At the PBE level, neutral antisite gallium on the antimony sublattice in BGaNSb in No. 156 (relative to the pure elements, supercell of 36 atoms) (remark: doubtful: it includes the strain energy of another functional's geometry) shows an E$_{f}$ of -0.82 eV.

At the PBEsol level, a neutral Si-on-Sn antisite in Sn2GeSi5 in Cmm2 (32-atom cell, from the pure elements) shows an E$_{f}$ of -0.25 eV.

According to vdW-DF-C09, a neutral vacancy on the aluminum sublattice in B3 AlP (54-atom cell, P-rich growth conditions) (remark: doubtful: it includes the strain energy of another functional's geometry) has an E$_{f}$ of 3.78 eV.

At the PBEsol level, neutral antisite aluminum on the magnesium sublattice in Al$_{2}$Mg in No. 227 (48-atom cell, Mg-rich growth conditions) (remark: doubtful) shows an E$_{f}$ of 0.44 eV.

At the LDA level, a neutral vacancy on the aluminum sublattice (12-fold site) in AgAl$_{3}$Cu in No. 156 (relative to the pure elements, supercell of 30 atoms) (remark: doubtful: it includes the strain energy of another functional's geometry) shows an E$_{f}$ of 0.51 eV.

According to PBE, a neutral Pt-on-Te antisite (site 2 of 3) in Pt4Se5Te3 in P3m1 (36-atom cell, from the pure elements) (remark: doubtful: it includes the strain energy of another functional's geometry) has an E$_{f}$ of 0.67 eV.

According to PBEsol, a neutral vacancy on the oxygen sublattice (next to 4 Zn) in MgO$_{2}$Zn in No. 156 (relative to the pure elements, supercell of 32 atoms) has an E$_{f}$ of 3.94 eV.

At the r2SCAN level, a neutral vacancy on the hafnium sublattice (site 3 of 3) in C$_{6}$Hf$_{5}$Nb in No. 164 (relative to the pure elements, supercell of 48 atoms) shows an E$_{f}$ of 8.40 eV.

At the PET-MAD-S 1.6 (machine-learned potential) level, a neutral carbon interstitial defect in GeSi$_{5}$W$_{3}$ in No. 8 (relative to the pure elements, supercell of 27 atoms) shows an E$_{f}$ of 3.79 eV.

According to MACE-MPA-0 (machine-learned potential), a neutral vacancy on the nitrogen sublattice in N$_{2}$NbTa in No. 187 (relative to the pure elements, supercell of 36 atoms) has an E$_{f}$ of 3.42 eV.

At the PBE level, a neutral Mo-on-Hf antisite in HfMo2 in Fd-3m (24-atom cell, Hf-rich) (remark: doubtful: it includes the strain energy of another functional's geometry) shows an E$_{f}$ of 1.67 eV.

At the PBE level, a neutral vacancy on the tantalum sublattice (site 1 of 2) in LiNaO$_{6}$Ta$_{2}$ in No. 146 (relative to the pure elements, supercell of 40 atoms) (remark: doubtful: the run may have ended in a false, metastable or unconverged electronic or spin state) shows an E$_{f}$ of 17.79 eV.

According to PBE, a neutral missing oxygen atom (next to 1 Hf and 2 Ru) in Hf1 Ir1 O8 Ru2 in Pmmm, #47 (24-atom cell, from the pure elements) has an E$_{f}$ of 3.72 eV.

According to MACE-MPA-0 (machine-learned potential), neutral antisite germanium on the gallium sublattice in Ga$_{2}$GeMgN$_{4}$ in No. 25 (relative to the pure elements, supercell of 32 atoms) has an E$_{f}$ of 1.10 eV.

At the PBE level, a neutral vacancy on the sulfur sublattice in Bi$_{2}$Pt$_{3}$S$_{2}$ in No. 199 (relative to the pure elements, supercell of 28 atoms) shows an E$_{f}$ of 1.60 eV.

According to PBEsol, a neutral C interstitial in PtCuAl4 in R-3m (24-atom cell, from the pure elements) has an E$_{f}$ of 2.53 eV.

According to rev-vdW-DF2, a neutral Mn vacancy in Sc2MnGeTe5 in P3m1 (36-atom cell, from the pure elements) has an E$_{f}$ of -0.25 eV.

At the PBEsol level, a neutral As vacancy (site 2 of 3) in In3Al2P2As3 in Cm (30-atom cell, from the pure elements) (remark: doubtful) shows an E$_{f}$ of 3.53 eV.

According to PBEsol, neutral antisite aluminum on the antimony sublattice in Al$_{3}$As$_{2}$Sb in No. 156 (relative to the pure elements, supercell of 24 atoms) (remark: doubtful) has an E$_{f}$ of 1.92 eV.

At the LDA level, a neutral xenon interstitial defect in GaIn$_{3}$S$_{6}$ in No. 146 (relative to the pure elements, supercell of 30 atoms) (remark: doubtful: it includes the strain energy of another functional's geometry) shows an E$_{f}$ of 2.82 eV.

At the PET-OMat-S (machine-learned potential) level, a neutral Si vacancy (site 2 of 2) in Pt8GeSi3 in C2/m (24-atom cell, from the pure elements) shows an E$_{f}$ of 2.52 eV.

According to AM05, a neutral vacancy on the indium sublattice in Au$_{2}$Ga$_{2}$In in No. 194 (relative to the pure elements, supercell of 30 atoms) (remark: doubtful: it includes the strain energy of another functional's geometry) has an E$_{f}$ of 1.61 eV.

According to r2SCAN, a neutral vacancy on the indium sublattice (site 3 of 4) in In$_{4}$P$_{3}$Sb in No. 156 (relative to the pure elements, supercell of 32 atoms) (remark: doubtful) has an E$_{f}$ of 3.75 eV.

According to MACE-MPA-0 (machine-learned potential), a neutral vacancy on the oxygen sublattice (site 6 of 6) in NbO$_{8}$Ti$_{3}$ in No. 25 (relative to the pure elements, supercell of 24 atoms) has an E$_{f}$ of 5.81 eV.

According to MACE-MPA-0 (machine-learned potential), a neutral hydrogen interstitial defect in MgO$_{8}$Zn$_{7}$ in No. 156 (relative to the pure elements, supercell of 48 atoms) has an E$_{f}$ of 0.88 eV.

At the PBE level, a neutral hydrogen interstitial defect in In$_{2}$Mg$_{3}$Zn in No. 189 (relative to the pure elements, supercell of 36 atoms) shows an E$_{f}$ of 0.33 eV.

At the PBE level, a neutral vacancy on the lead sublattice in Ge$_{7}$Pb in No. 156 (32-atom cell, Ge-rich growth conditions) shows an E$_{f}$ of 1.42 eV.

At the PBEsol level, a neutral Li interstitial in Cs2SiAs2 in Ibam (30-atom cell, from the pure elements) shows an E$_{f}$ of 0.79 eV.

At the PBE level, a neutral vacancy on the niobium sublattice in Li$_{2}$NbO$_{6}$Ta in No. 146 (relative to the pure elements, supercell of 40 atoms) (remark: doubtful: it includes the strain energy of another functional's geometry) shows an E$_{f}$ of 17.08 eV.

According to LDA, a neutral boron interstitial defect in CoPdTe$_{4}$ in No. 10 ((001) biaxial strain ε = -1.6% ({10-10} in hexagonal indices), 24-atom cell, elemental reference states) has an E$_{f}$ of 2.22 eV.

At the PBE level, a neutral vacancy on the oxygen sublattice in cristobalite-type AsBO$_{4}$ (relative to the pure elements, supercell of 30 atoms) (remark: doubtful: it includes the strain energy of another functional's geometry) shows an E$_{f}$ of 1.97 eV.

At the PBE+D3(BJ) level, a neutral vacancy on the arsenic sublattice in Al$_{2}$AsP in No. 115 (relative to the pure elements, supercell of 32 atoms) (remark: doubtful: it includes the strain energy of another functional's geometry) shows an E$_{f}$ of 4.08 eV.